According to r²SCAN with spin–orbit coupling, holes in Na3GaF6 (P21/c) (remark: The holes are so heavy that they may hop rather than move in bands, which the calculation assumes) has a thermopower S with 1e+18 carriers/cm³ at 300 K of 837 μV/K, a thermopower S with 1e+19 carriers/cm³ at 300 K of 639 μV/K, a thermopower S with 1e+20 carriers/cm³ at 300 K of 440 μV/K and a thermopower S with 1e+21 carriers/cm³ at 300 K of 241 μV/K.
According to r²SCAN, CaGa₂O₆Si (C2/c, No. 15) (remark: has imaginary modes; without LO-TO splitting) has a highest phonon wavenumber at q = 0 (without LO–TO splitting) of 1053 cm-1.
According to r²SCAN with spin–orbit coupling, SrAg2GeSe2S2 (C2) (remark: The undoped crystal's own electrons and holes change the coefficient by 10 μV/K or more up to 10¹⁸ per cm³ at 900 K, and the second set's often at heavier doping and lower temperature too. Those values hang on the gap, and on giving electrons and holes the same relaxation time. r2SCAN usually makes a gap too narrow. HSE06 gives these bands a gap of 1.09 eV) has an undoped σ/τ along the least conducting axis at 300 K of 5.2e-06 ×10¹⁸ per Ω m s, an undoped σ/τ along the least conducting axis at 600 K of 0.0054 ×10¹⁸ per Ω m s and an undoped σ/τ along the least conducting axis at 900 K of 0.072 ×10¹⁸ per Ω m s.
According to r²SCAN, CoV2S4 (C2/m) has a Co phonon band center of 136 cm-1, a V phonon band center of 225 cm-1 and a S phonon band center of 271 cm-1.
At the r²SCAN with spin–orbit coupling level, free holes in vacancy-ordered double perovskite Br₆Rb₂Sn (Fm3̄m, No. 225) shows a thermopower S with 1e+18 carriers/cm³ at 900 K of 769 μV/K, a thermopower S with 1e+19 carriers/cm³ at 900 K of 572 μV/K, a thermopower S with 1e+20 carriers/cm³ at 900 K of 374 μV/K and a thermopower S with 1e+21 carriers/cm³ at 900 K of 182 μV/K.
According to r²SCAN+rVV10 and r²SCAN, CdHg₂MgS₄ (I4̄2m, No. 121) has a frequency of the strongest IR mode of 225 cm-1, a maximum IR mode intensity of 948 km/mol, a summed IR intensity ΣI_IR of 2770 km/mol and a highest polar LO phonon frequency of 365 cm-1.
According to r²SCAN+rVV10 and PBEsol+U, MnTe₅Zn₄ (Cm, No. 8) has a low-frequency dielectric constant of 11.
At the HSE06 with spin–orbit coupling level, n-type conduction in Au₂BaGeTe₄ (I222, No. 23) shows a thermopower S with 1e+18 carriers/cm³ at 300 K of -94 μV/K, a thermopower S with 1e+19 carriers/cm³ at 300 K of -177 μV/K and a thermopower S with 1e+20 carriers/cm³ at 300 K of -42 μV/K.
At the r²SCAN level, β-LiO₂Rh shows a one-dimensional r.m.s. amplitude of vibration of lithium atoms at 0 K of 0.102 angstrom, a one-dimensional r.m.s. amplitude of vibration of rhodium atoms at 0 K of 0.030 angstrom and a one-dimensional r.m.s. amplitude of vibration of oxygen atoms at 0 K of 0.053 angstrom.
According to r²SCAN with spin–orbit coupling, n-type conduction in F₆GaY (Fm3̄m, No. 225) has a thermopower S with 1e+18 carriers/cm³ at 600 K of -520 μV/K, a thermopower S with 1e+19 carriers/cm³ at 600 K of -323 μV/K and a thermopower S with 1e+20 carriers/cm³ at 600 K of -144 μV/K.
At the HSE06 with spin–orbit coupling level, holes in ZrSnTe4 (Cmc21) shows a thermopower S with 1e+18 carriers/cm³ at 300 K of 364 μV/K, a thermopower S with 1e+19 carriers/cm³ at 300 K of 180 μV/K and a thermopower S with 1e+20 carriers/cm³ at 300 K of 58 μV/K.
At the HSE06 with spin–orbit coupling level, n-type conduction in La₃N₅Se₂Ta₂ (I4/mmm, No. 139) shows a maximum S²σ/τ at 300 K of 4.8 ×10¹⁰ W/(m K² s), a maximum S²σ/τ at 600 K of 8.7 ×10¹⁰ W/(m K² s) and a maximum S²σ/τ at 900 K of 21 ×10¹⁰ W/(m K² s).